Computed values

Formula & Case & Functional & Remark & Calculated band centre of the majority-spin V d impurity band in the band gap above the VBM [eV] & Calculated bottom of the majority-spin vanadium d band inside the band gap above the valence-band edge [eV] & Calculated top of the majority-spin V d impurity band in the band gap, measured from the valence band maximum [eV] & Occupation of the in-gap V d level in the majority-spin channel [%] & Vanadium share of the majority-spin V d band in the band gap [%] \\
\hline
4H-SiC (P63mc) with a substitutional V concentration of 3.0×10²¹/cm³ (6.25% of Si lattice sites) & periodic array of neutral dopants, site beside 4 C (quasi-cubic), at the undoped r2SCAN lattice, no spin-orbit coupling & LAK on r2SCAN geometries & not checked against measurements & 1.71 & 1.50 & 2.01 & 50 & 84 \\